{"formula": "YZnAsO", "sg": "P4/nmm", "case": "Cr on Zn's site", "xc": "r2SCAN with HSE06 band edges", "remark": "further charges may be stable", "(+/0) level relative to the valence band maximum [eV]": 0.35, "(+/0) level's depth below the conduction band minimum [eV]": 1.45, "(0/−) level relative to the valence band maximum [eV]": 0.54, "(0/−) level's depth below the conduction band minimum [eV]": 1.25}
{"formula": "alpha-aluminium oxide", "case": "defect pair of a missing Al atom and H in an interstitial position", "xc": "PBE0", "remark": "the host may rearrange around v_Al–H_i(-4); v_Al–H_i(-4) may not be converged", "(2−/4−) level relative to the valence band maximum [eV]": 7.61}
{"formula": "wurtzite AlN", "sg": "P63mc", "case": "interstitial Mn", "xc": "HSE06 hybrid DFT", "(3+/2+) level relative to the valence band maximum [eV]": 0.69, "(3+/2+) level's depth below the conduction band minimum [eV]": 4.91, "(2+/+) level relative to the valence band maximum [eV]": 2.54, "(2+/+) level's depth below the conduction band minimum [eV]": 3.06, "(+/0) level relative to the valence band maximum [eV]": 4.70, "(+/0) level's depth below the conduction band minimum [eV]": 0.90}
{"formula": "BaCl₂·H₂O", "sg": "Pnma", "case": "missing H atom, multiplicity 4, Wyckoff letter c, fractional position 0.08, 0.25, 0.66", "xc": "r2SCAN with HSE06 band edges", "(+/0) level relative to the valence band maximum [eV]": 1.28, "(+/0) level's depth below the conduction band minimum [eV]": 5.33, "(0/−) level relative to the valence band maximum [eV]": 1.87, "(0/−) level's depth below the conduction band minimum [eV]": 4.74}
{"formula": "Ca5Ga2Sb6", "sg": "Pbam", "case": "C on Sb's site, site 4g at 0.16 0.82 0", "xc": "r2SCAN+rVV10 with HSE06 band edges", "(0/−) level relative to the valence band maximum [eV]": 0.02, "(0/−) level's depth below the conduction band minimum [eV]": 0.35}
{"formula": "hexagonal antiperovskite Ba3SbN", "sg": "P63/mmc", "case": "Cr on Ba's site", "xc": "HSE06 hybrid DFT", "remark": "further charges may be stable", "(2+/+) level relative to the valence band maximum [eV]": 0.27, "(2+/+) level's depth below the conduction band minimum [eV]": 1.16, "(+/0) level relative to the valence band maximum [eV]": 0.67, "(+/0) level's depth below the conduction band minimum [eV]": 0.76}
{"formula": "KSnPS₄", "sg": "P2₁/c", "case": "Sb substitutional on Sn", "xc": "HSE06 hybrid DFT", "remark": "further charges may be stable", "(+/−) level relative to the valence band maximum [eV]": 1.71, "(+/−) level's depth below the conduction band minimum [eV]": 0.84}
{"formula": "cubic yttrium(III) oxide", "case": "In substitutional on Y, site at 0 0 0, multiplicity 8, Wyckoff letter a", "xc": "r2SCAN with HSE06 band edges", "(0/2−) level relative to the valence band maximum [eV]": 4.81, "(0/2−) level's depth below the conduction band minimum [eV]": 0.84}